{"compound": "non-crystalline InGaZnO₄ formed by cooling at 270 kelvin per picosecond", "system": "In atom (bonded to 6 O; 3.39 Å from the defect) at interstitial H (charge -1; as H on metal; nearest metals Ga at 1.7 Å, Ga at 1.8 Å, Ga at 2.5 Å, In at 2.8 Å and Ga at 3.2 Å)", "method": "r2SCAN", "remark": "not checked against measurements; a learned potential made the glass; usually not the lowest form at this charge; includes a lasting rearrangement of the glass; without the cell's charged background, about 0.2 eV higher per unit of positive charge; with the core hole its sign may differ", "initial-state In 1s binding-energy shift (relative to its element's mean in the defect-free film) [eV]": -0.07, "initial-state In 1s binding-energy shift (relative to the same atom without the defect) [eV]": -0.14}